First-principles data

With PBE0, we obtain for Nb substituting for Ta in K4Ta3BiO12 (Im-3m) (1 in 6) a calculated widest gap near the Fermi level of 2.997 eV and a calculated gap between filled and empty levels of 2.997 eV. With DFT (PBEsol), we obtain for a Cu4Ag3(11-20) slab (R-3m) (4.1 Å thick film) (remark: doubtful: the k-mesh, or the interpolation on it, may be too coarse) a work function of 4.42 eV. With mBEEF, we obtain for neutral antisite Al on the Sb sublattice (Al_Sb) (6-fold site) in AlIn5As3Sb3 (Amm2) (24 atoms/cell) a density of states within about 0.4 eV of the Fermi level of 0.384 states/eV per atom. Calculations on B substituting for C (B_C) (site 2 of 2) in Si7C (Cm) (substitution level 1/4) with r2SCAN meta-GGA yield a density of states within about 0.4 eV of the Fermi level of 0.094 states/eV per atom. With DFT-LDA, we obtain for a neutral vacant Ge site (Va_Ge) (site 2 of 3) in Al3MgBa2Ge4 (P-4m2) (30-site supercell, all Δμ = 0 relative to the elemental phases) (remark: doubtful: it includes the strain energy of another functional's geometry) a formation energy of 1.04 eV. With r2SCAN+SOC, we obtain for the (11-20) surface of SrCa2Zn2Si2 (R-3m) (10.4 Å film) a density of states within about 0.2 eV of the Fermi level of 0.538 states/eV per atom. With SOGGA, we obtain for neutral antisite Ta on the Sc sublattice (Ta_Sc) in Fe4TaSc (F-43m) (24-site supercell, all Δμ = 0 relative to the elemental phases) (remark: doubtful: it includes the strain energy of another functional's geometry) a formation energy of 0.24 eV. With r2SCAN+SOC, we obtain for a Cu6Ag(11-20) slab (R-3) (3.4 Å thick film) a work function of 4.61 eV. Calculations on AuPdZr4 (P4/mmm) with optB86b-vdW yield a density of states within about 0.4 eV of the Fermi level of 0.670 states/eV per atom. Calculations on Hf substituting for Zr (next to 3 Si and 4 Zn) in Zr2ZnSi (C2) (1 in 14) with DFT (PBEsol) yield a substitution energy of 0.16 eV. With DFT-LDA, we obtain for In substituting for Ag (In_Ag) in Ag2Mg13 (P-1) (substitution level 1/6) a density of states within about 0.4 eV of the Fermi level of 0.363 states/eV per atom. With HSE06 hybrid DFT, we obtain for As substituting for S (As_S) (next to 1 Mo and 2 W) in a sheet of ordered W0.5Mo0.5STe (substitution level 1/12) (remark: doubtful) an ionization energy of 4.75 eV. Calculations on neutral antisite Ta on the Nb sublattice (Ta_Nb) (site 1 of 2) in MoNb2TaS8 (Cm) (24 atoms/cell) with r2SCAN+D3(BJ) yield a mean outward shift of the defect site's first shell of neighbours of -0.007 Å and a largest shift of a host atom of 0.059 Å. Calculations on a neutral Pt-on-Co antisite (next to 8 Co and 4 Pt) in RhCo5Pt2 (I4/mmm) (32-atom cell) with DFT (PBEsol) yield a density of states within about 0.4 eV of the Fermi level of 1.251 states/eV per atom, a spin polarisation near the Fermi level of -37.00 %, a net spin moment of the cell of 38.01 μB and a largest spin moment on one atom of 1.859 μB. Calculations on Ag substituting for Pt (8-fold site) in Ca2Pt6Pd2P (Cm) (1 in 18) with r2SCAN meta-GGA yield a density of states within about 0.4 eV of the Fermi level of 0.451 states/eV per atom. With DFT (PBEsol), we obtain for LaRhGa3 (I4mm) a formation energy of -0.71 eV per atom. With HSE06 hybrid DFT, we obtain for neutral antisite C on the N sublattice (C_N) in Ti3VC3N (R3m) (32 atoms/cell) a density of states within about 0.4 eV of the Fermi level of 0.220 states/eV per atom. Calculations on AlCu3Co (I4mm) with HSE06 hybrid DFT (remark: doubtful: it includes the strain energy of another functional's geometry) yield a formation energy of -0.02 eV per atom. With r2SCAN+D3(BJ)+SOC, we obtain for neutral antisite Ti on the Sn sublattice (Ti_Sn) in SnPt6Ti (P4/mmm) (32 atoms/cell) a density of states within about 0.4 eV of the Fermi level of 0.435 states/eV per atom. Calculations on a ScY4La4(001) slab (I4/mmm) (7.6 Å thick film) with HSE06 hybrid DFT yield a work function of 2.71 eV. Calculations on the (100) surface of Y3PSb2 (I4/mmm) (10.5 Å film) with DFT (PBEsol) yield a calculated band gap of 0.00 eV. Calculations on Fe2MnGe (Fm-3m) with HSE06 hybrid DFT (remark: doubtful: it includes the strain energy of another functional's geometry) yield a formation energy of 0.44 eV per atom. With SevenNet-l3i5 (machine-learned potential), we obtain for W2Cr3VMn2O16 (Imm2) (remark: not the ground state) a highest zone-centre vibration of the computed cell of 858.1 cm⁻¹ and an energy of mixing from MnCr2WO8 and MnV2WO8 in the Cmmm structure of -8.475 meV/atom. Calculations on Ti2V2O7 (P-1) with HSE06 hybrid DFT yield a lattice constant a of 5.072 Å, a lattice constant b of 5.232 Å, a lattice constant c of 5.311 Å, a density of 3.874 g/cm³, a mean distance to the nearest neighbour of 1.806 Å and a shortest distance between two atoms of 1.759 Å.